Simulation summary

formula; space group; system; method; remark; ballistic conductance per unit width [G₀/nm]; ballistic conductance per unit cross-sectional area [×10¹⁵ S/m²]; ballistic G/A as a fraction of the bulk value; fraction of bulk conductivity at the same constant scattering time
Ir; Fm-3m; freestanding 0.67-nm-thick (111)-oriented thin film, 3 monolayers, 300 K, transport along [1-21]; r²SCAN; not checked against measurements; 17.6; 2.05; 1.03; 0.817